r²SCAN+rVV10 run on SrRh4Sb2 (strontium rhodium antimonide) (space group P4_2/mnm) finished: ρ_calc = 9.40 g cm⁻³, energy relative to competing phases = 25 meV atom⁻¹, E_coh = 4.95 eV atom⁻¹, D(E_F) = 0.64 per eV per atom
r2SCAN run on Ca2BiScO6 (calcium bismuth scandium oxide) (space group P2_1/c) finished: bulk modulus K = 146 GPa
r2SCAN run on MoGeSi (space group I4mm) finished: bulk modulus K = 196 GPa
r2SCAN run on C40 TaSi2 (space group P6422) finished: net magnetization = 0.0 μ_B/atom
r2SCAN run on Sc9Cd3O2 (scandium cadmium oxide) (space group P-3m1) finished: volume per atom = 19 Å3/atom
r2SCAN run on Ta-Mo compound Ta2Mo (space group I4/mmm), (001) surface finished: vacuum work function = 3.9 eV
HSE06 run on Bi3B5O12 (space group Pnma) finished: theoretical minimum direct band gap = 4.95 eV
Boltzmann equation in PET-MAD, on a structure that the potential relaxed and DFT didn't run on Al2O3 (aluminum oxide) (space group C2/m), temperature: 300, grain: 20 finished: proportion of lattice thermal conductivity due to interband phonon tunnelling at 300 K (Boltzmann transport, machine-learned interatomic potential) = 1.22 %, fraction of the scattering of heat-carrying phonons arising from four-phonon (4ph) processes at 300 K in a Boltzmann transport calculation with a machine learning interatomic potential (MLIP) = 3.3 %, MLIP-BTE mean free path Λ_50 at 50% thermal conductivity accumulation at 300 K = 44.1 nm, 300 K lattice thermal conductivity (LTC) along a from the Peierls–Boltzmann equation using a machine-learned potential = 25.62 W/mK, lattice thermal conductivity κ_b at 300 K from BTE calculations with an ML potential = 45.55 W/mK, lattice contribution to the c-axis thermal conductivity at 300 K from Boltzmann transport theory with a machine learning potential (MLP) = 36.68 W/mK; vs observed: Al2O3 (corundum, R-3c): thermal conductivity 0.3 W/(cm K) (in the basal plane, 298 K); Al2O3 (phase not stated): thermal conductivity 0.35 W/(cm K) (along c, 298 K)
PBE0 run on LiBeBO3 (space group P-1) finished: theoretical minimum direct band gap = 9.01 eV, ρ_calc = 2.44 g cm⁻³, energy relative to competing phases = 10 meV atom⁻¹
r²SCAN+U, Reuss's bound at 300 K run on Li4Cr5Ti3O16 (lithium chromium titanium oxide) (space group Cm) finished: K_R (300 K, r2SCAN+U) = 153.9 GPa
r²SCAN+U run on MgV13O18 (magnesium vanadium oxide) (space group P1) finished: formation energy per atom = -2.4 eV atom⁻¹
r²SCAN+U run on Ag2V2O7 (silver vanadium oxide) (space group P-1) finished: volume per atom = 14 Å3/atom